Computed values

Crystal  Space group  Case  Theory  Remark  Result
YAG (Y3Al5O12)  Ia-3d  Cu on Y's site, in the growth that favours it most  r2SCAN with HSE06 band edges  -  formation energy E_f of the defect with charge 0 for a Fermi level at the top of the valence band 2.90 eV; formation energy E_f of the defect with charge -1 for a Fermi level at the top of the valence band 4.58 eV; formation energy E_f of the defect with charge -2 for a Fermi level at the top of the valence band 8.65 eV
stannite copper zinc tin sulfide  -  H at an interstitial site, at the defect's most favorable μ limit  r2SCAN with HSE06 band edges  further charges may be stable  formation energy E_f of the defect with charge +1 for a Fermi level at the top of the valence band 0.94 eV; formation energy E_f of the defect with charge -1 for a Fermi level at the top of the valence band 3.06 eV